Q: What does r2SCAN meta-GGA give for Mg3HgRhNi in C2?
A: The K0 is 52 GPa.

Task: estimate the DFT (PBEsol) result for AgCdAlSe3 in Cm.
Answer: K0 57 GPa

Task: estimate the DFT (PBEsol) result for barium aluminum tantalate in P4/mmm.
Answer: K0 172 GPa

Q: What does PET-OMAD-S (machine-learned potential) give for TiVRu2 in P4/mmm?
A: The K0 is 230 GPa.

Q: What does PET-OMAD-S (machine-learned potential) give for VMo2N3 in R32?
A: The K0 is 329 GPa.

Q: What does HSE06 hybrid DFT give for Hf2W3 in R-3m?
A: The K0 is 205 GPa.

Task: estimate the DFT (PBEsol) result for Ti2CrMo3 in R-3m.
Answer: K0 208 GPa

Task: estimate the r2SCAN meta-GGA result for InAlPBi in P2221.
Answer: K0 54 GPa